Simulation summary

crystal & case & theory & remark & result \\
\hline
aqueous reaction of H$_{3}$PO$_{4}$ with BF$_{2}$-OSi(OH)$_{3}$ (a model cluster for borosilicate glass) that breaks the B–O bond & extra explicit waters: 3, etchant: 1 M, mechanism: associative & ωB97M-V/SMD//B3LYP-D4 & this method missed its lab check; no saddle was found, so a constrained structure stands in for it & Gibbs free energy of TS2 (B–O bond cleavage with H transfer) relative to the separated reactants at 25 °C 44.7 kJ/mol \\
SiH(SiH$_{3}$)(OH)-SiH$_{3}$ + HF + H$_{3}$O⁺ (aqueous Si–Si cleavage, Si cluster model) & reactants plus 3 explicit H2O, preformed etchant complex conc. 1 M, associative mechanism & ωB97M-V/C-PCM//B3LYP-D4 & this method missed its lab check; in ωB97M-V/SMD it lies below a neighboring minimum, so is no barrier from that side & G(TS2) − G(separated reactants) for H transfer at 25 °C 69.9 kJ/mol \\
aqueous-phase Si–Cl bond breaking induced by the HF$_{2}$⁻ ion in Si(SiH$_{3}$)$_{3}$–Cl (model cluster for halogen-etched silicon) & cluster-continuum, 1 added explicit waters, etchant at 1 M, addition–elimination via an adduct & r2SCAN-D4/SMD//B3LYP-D4 & this method missed its lab check; no saddle was found, so a constrained structure stands in for it; with so few waters the separated reactants lie too high, so the etchant seems too reactive & ΔG of TS2 vs. separated reactants (Si–Cl cleavage, 25 °C) -5.9 kJ/mol \\
HF attack on Si(OH)$_{3}$-OH in water with cleavage of the Si-O bond & extra explicit waters: 6, etchant: 1 M, mechanism: associative & r2SCAN-D4/SMD//B3LYP-D4 & this method missed its lab check; in ωB97M-V/SMD it lies below a neighboring minimum, so is no barrier from that side & G(TS2) − G(separated reactants) for H transfer at 25 °C 23.9 kJ/mol \\
the aqueous cleavage of the Ge-O bond of Ge(GeH3)3-OGeH3 (a cluster model of germanium's native oxide) by H3PO4 & 3 further explicit waters, etchant at 1 mol/L, associative path & r2SCAN-D4/SMD//B3LYP-D4 & this method missed its lab check; no saddle was found, so a constrained structure stands in for it & ΔG of TS2 vs. separated reactants (Ge–O cleavage, 25 °C) 32.1 kJ/mol \\
wet-etch step in which aqueous F⁻ together with NH$_{4}$⁺ breaks the Si-N bond of Si(CH$_{3}$)(NH$_{2}$)$_{2}$-NHSiH$_{3}$ (cluster model for SiCN) & reactants plus 3 explicit H2O, preformed etchant complex conc. 1 M, associative mechanism & ωB97M-V/C-PCM//B3LYP-D4 & this method missed its lab check; in ωB97M-V/SMD it lies below a neighboring minimum, so is no barrier from that side & G(TS2, 2 H transfers) − G(separated reactants) at 25 °C 56.0 kJ/mol \\
aqueous Si-O scission with OH⁻ as the etching species (Si(OH)F$_{2}$-OSiH$_{3}$ cluster for SiO$_{2}$) & extra explicit waters: 4, etchant: 1 M, mechanism: associative & PBE0-D3(BJ)/SMD//B3LYP-D4 & this method missed its lab check; in ωB97M-V/SMD it lies below a neighboring minimum, so is no barrier from that side & G(TS2, 2 H transfers) − G(separated reactants) at 25 °C 5.8 kJ/mol \\
cleavage of the Si–N bond of the silicon nitride cluster model Si(NH$_{2}$)$_{2}$(OH)-NHSiH$_{3}$ by HF in aqueous solution & extra explicit waters: 2, etchant: 1 M, mechanism: associative & LC-ωPBE-D3(BJ)/SMD//B3LYP-D4 & this method missed its lab check; in ωB97M-V/SMD it lies below a neighboring minimum, so is no barrier from that side & G(TS2) − G(separated reactants) for H transfer at 25 °C -9.4 kJ/mol; G(TS3, H transfer) − G(isolated reactants) at 25 °C -14.1 kJ/mol; Gibbs free energy of TS5 (H transfer) relative to the separated reactants at 25 °C -22.5 kJ/mol \\